Calculated properties

c-boron nitride, Be(B)–C(N) center, charge -1, spin 1/2, about C3v symmetry, nucleus: B with 4 N at 1.56 to 1.57 Å, 2.85 Å from the atom with the most spin, mean of 3 alike | r²SCAN on HSE06 geometries | ¹¹B nuclear quadrupole coupling eQV_zz/h: -0.11 MHz | Voronoi atomic spin population ρ: -0.002 electrons